Formula	Symmetry	System	Functional	Result	experiment
Cl6CrCsV	P3m1	-	r²SCAN+U	crystallographic density D_x 2.70 g/cc; formation energy ΔE_cp relative to the most competing phases 17 meV atom⁻¹	-
Be2MgN2	P-3m1	-	r2SCAN	crystallographic density D_x 3.08 g/cc; formation energy ΔE_cp relative to the most competing phases -93 meV atom⁻¹; cohesion energy 4.99 eV atom⁻¹	-
BaSrF4	P4/mmm	-	r2SCAN	crystallographic density D_x 4.64 g/cc; formation energy ΔE_cp relative to the most competing phases 16 meV atom⁻¹; cohesion energy 5.42 eV atom⁻¹	-
Sn2TcO6	P42/mnm	-	r2SCAN	crystallographic density D_x 6.74 g/cc; formation energy ΔE_cp relative to the most competing phases 24 meV atom⁻¹; cohesion energy 5.09 eV atom⁻¹	-
LaPtCu	P63/mmc	-	r2SCAN	crystallographic density D_x 10.22 g/cc; cohesion energy 5.31 eV atom⁻¹; density of states at the Fermi energy 0.594 per eV per atom	-
B2Nb2Os	P4/mbm	-	r2SCAN	crystallographic density D_x 11.04 g/cc; formation energy ΔE_cp relative to the most competing phases 38 meV atom⁻¹; cohesion energy 7.33 eV atom⁻¹; density of states at the Fermi energy 0.44 per eV per atom	-
LiZnFeF6	P-421m	-	r²SCAN+U	crystallographic density D_x 4.04 g/cc; formation energy ΔE_cp relative to the most competing phases 23 meV atom⁻¹	-
K2Sn(OH)6	R-3	-	PBE	crystallographic density D_x 2.99 g/cc; formation energy ΔE_cp relative to the most competing phases -28 meV atom⁻¹; cohesion energy 3.82 eV atom⁻¹	density = 3.2 g/cm³ (trigonal)
BaHg2Pb2	I4/mmm	-	r2SCAN	crystallographic density D_x 9.67 g/cc; formation energy ΔE_cp relative to the most competing phases 54 meV atom⁻¹; cohesion energy 2.10 eV atom⁻¹	-
potassium perchlorate (KClO4)	P6222	non-spin-polarized	r2SCAN	crystallographic density D_x 1.93 g/cc; cohesion energy 2.96 eV atom⁻¹	KClO4 (orthorhombic, Pnma): density = 2.524 g/cm³ (284 K, listed as specific gravity)
ClHORb2	P21/m	-	r²SCAN+rVV10	crystallographic density D_x 3.18 g/cc; formation energy ΔE_cp relative to the most competing phases 12 meV atom⁻¹; cohesion energy 3.41 eV atom⁻¹	-
thallium indium disulfide-III	P63/mmc	-	r²SCAN+rVV10	crystallographic density D_x 6.71 g/cc; formation energy ΔE_cp relative to the most competing phases -44 meV atom⁻¹; cohesion energy 3.50 eV atom⁻¹	-